DFT results

When CsRbHgGeSe4 (I-4, no. 82) is calculated with PET-OMAD-S (machine-learned potential) (remark: doubtful: the cell and its end members may not have kept one structure), the energy of mixing from Rb2HgGeSe4 and Cs2HgGeSe4 in the I-4 structure is 9.185 meV/atom.